Simulation summary

Be2Al3GaO8 [Pm, no. 6], neutral Al vacancy (site 1 of 3), 42-atom supercell, elemental reference states
functional: GGA-PBEsol
remark: doubtful: it includes the strain energy of another functional's geometry
energy of formation: 12.3 eV

In3AlP3As [Pm, no. 6], neutral P-on-As antisite defect, 32-atom supercell, elemental reference states
functional: LDA
remark: doubtful: it includes the strain energy of another functional's geometry
energy of formation: 0.0 eV

Mg3Zn2S5 [I4/mmm, no. 139], neutral S vacancy (next to 5 Mg and 1 Zn), 50-atom supercell, elemental reference states
functional: GGA-PBEsol
energy of formation: 3.3 eV

rutile IrO2, neutral Ir vacancy, oxygen-rich, 24 atoms/cell
functional: optB88-vdW
energy of formation: -0.2 eV

Sc2Ga2AlN5 [R-3m, no. 166], neutral Ga-on-Al antisite defect, 40-atom supercell, elemental reference states
functional: optB86b-vdW
remark: doubtful: it includes the strain energy of another functional's geometry
energy of formation: 2.4 eV

SnGe2 [P3m1, no. 156], neutral Sn vacancy (site 2 of 2), tin-rich, 24 atoms/cell
functional: PBE+D3
remark: doubtful: it includes the strain energy of another functional's geometry
energy of formation: 1.3 eV

Hf2Sn2S7Se [Cm, no. 8], neutral S vacancy (site 4 of 5), 24-atom supercell, elemental reference states
functional: r²SCAN
energy of formation: 1.9 eV

MoN [P63/mmc], neutral Mo vacancy (site 2 of 2), 32-atom cell, Mo-rich
functional: PET-OMAD-S (machine-learned potential)
energy of formation: 0.3 eV

Si2AsP, neutral As vacancy (site 3 of 3) in a sheet, 36-atom supercell, elemental reference states
functional: GGA-PBE
energy of formation: 2.7 eV

Hf2SSeTe2 [Cm, no. 8], neutral Se-on-Te antisite defect (site 2 of 2), 36-atom supercell, elemental reference states
functional: PET-OMAD-S (machine-learned potential)
remark: doubtful: it includes the strain energy of another functional's geometry
energy of formation: -0.8 eV

Si3CGe2 [P3m1, no. 156], neutral F in an interstitial position, 24-atom supercell, elemental reference states
functional: GGA-PBEsol
energy of formation: -3.0 eV

KLiTa2O6 [R3], neutral K interstitial, 30-atom cell, from the pure elements
functional: WC
remark: doubtful: it includes the strain energy of another functional's geometry
energy of formation: -0.2 eV

CdHgTe2 [P1, no. 1], neutral Hg vacancy (2-fold site), 24-atom supercell, elemental reference states
functional: GGA-PBEsol
remark: doubtful: it includes the strain energy of another functional's geometry
energy of formation: 1.0 eV

Mg7La [P4/mmm], neutral Mg interstitial, under +2% of biaxial strain in the (001) plane, 64-atom cell, La-rich
functional: MACE-MPA-0 (machine-learned potential)
energy of formation: 2.2 eV

InGaAlAs3 [P1, no. 1], neutral Al-on-Ga antisite defect (site 2 of 2), 24-atom supercell, elemental reference states
functional: GGA-PBEsol
remark: doubtful
energy of formation: -0.3 eV

WMo3C4 [Pmm2, no. 25], neutral Mo vacancy (site 2 of 2), 32-atom supercell, elemental reference states
functional: revPBE
remark: doubtful: it includes the strain energy of another functional's geometry
energy of formation: 5.9 eV